Computed values

Crystal	Case	Method	Remark	¹¹⁵In NQCC (C_Q) [MHz]	Electric field gradient asymmetry parameter
amorphous InGaZnO4 with a low mass density of 4.75 g cm⁻³	In atom (neighbours O at 2.03, 2.08, 2.10 and 2.44 Å; H at 1.78 Å; nearest metal Zn at 2.90 Å; 1.78 Å from the defect) at an O vacancy holding one H (charge +1; as H on metal; the missing O was bonded to 1 In, 1 Ga and 1 Zn; nearest metals Zn at 1.8 Å, Ga at 2.2 Å, In at 2.2 Å, Ga at 3.2 Å and Zn at 3.7 Å)	LAK on r2SCAN geometries	such values missed their lab check, which had only other elements; a learned potential made the glass	-231	0.52